{"formula": "ZrYP2", "sg": "P4/mmm", "xc": "r2SCAN meta-GGA", "R at λ = 450 nm [%]": 36, "R at λ = 550 nm [%]": 33, "R at λ = 633 nm [%]": 32, "R at λ = 650 nm [%]": 32}
{"formula": "MoW2NbS8", "sg": "Pmm2", "xc": "r2SCAN+rVV10", "absorption cross section per unit volume of a small sphere in water from 400 to 700 nm [μm²/μm³]": 3.5, "absorption cross section per unit volume of a small sphere in water from 700 to 1350 nm [μm²/μm³]": 1.0}
{"formula": "Al2Pd3Zr", "sg": "P4/mmm", "xc": "r2SCAN meta-GGA", "volume [Å^3/atom]": 15}
{"formula": "johannsenite (MnCaSi2O6)", "xc": "r2SCAN+SOC", "MCA constant [MJ/m³]": 0.046, "MAE [meV per magnetic atom]": 0.033}
{"formula": "Zn2HfMg", "sg": "P4/mmm", "xc": "r2SCAN meta-GGA", "remark": "metallic, and in good metals electrons carry most of the heat", "ratio of bulk modulus to shear modulus": 1.64, "vl [km s⁻¹]": 4.62, "transverse acoustic velocity [km s⁻¹]": 2.68, "average elastic wave velocity vm [km s⁻¹]": 2.98, "Debye temperature (ΘD) [K]": 342, "minimum lattice thermal conductivity κ_min [W m⁻¹ K⁻¹]": 0.83}
{"formula": "Zn3Ba5", "sg": "P4/mmm", "xc": "r2SCAN+rVV10", "number of electrons in occupied 5p states per Ba atom": 6.0, "occupied Ba 5p band center relative to the Fermi level [eV]": -14.26, "number of electrons in occupied 3d states per Zn atom": 10, "occupied Zn 3d band center relative to the Fermi level [eV]": -7.14}
{"formula": "CoFeVGe", "sg": "F-43m", "xc": "r2SCAN meta-GGA", "stiffness coefficient c11 [GPa]": 292, "stiffness coefficient c12 [GPa]": 178, "stiffness coefficient c44 [GPa]": 133}
{"formula": "InSb2S4F", "sg": "C2/m", "xc": "r2SCAN+rVV10", "effective mass mn* for electrons 4° away from the c axis [mₑ]": 0.30, "electron effective mass along [010] [mₑ]": 0.36, "conduction-band effective mass 4° off the bc-plane normal [mₑ]": 0.75}